First-principles data

[r2SCAN meta-GGA] Ag4Sc3Ge2Si2 [Immm]: CIELAB lightness = 77, a* value = 1, CIELAB b* = 1, colour coordinate C* (CIELAB) = 1